- LaOCl(001) [P4/nmm] covered by Ni3P(110) [I-4]: r2SCAN+rVV10 (remark: this method failed a lab check: work of separation) ideal work of separation (W_sep) 0.50 J/m2
- ZnSe(110) [F-43m] covered by Ga2AsP(100) [P-4m2] [zincblende (110)]: r2SCAN+rVV10 ideal work of adhesion 1.51 J/m2, closest atomic contact across the interface 2.33 Å, interface dipole Δ 0.04 eV